Computed values

Formula	Symmetry	System	Method	Remark	Result
D023 hafnium trialuminide	I4/mmm	-	LAK	doubtful	density of states within about 0.4 eV of the Fermi level 0.226 states/eV per atom
Bi2 S1 Sb2 Te5	Cm	neutral Sb interstitial (Sb_i), 30 atoms per supercell, pure elements as reference	rVV10	-	defect formation energy 2.3 eV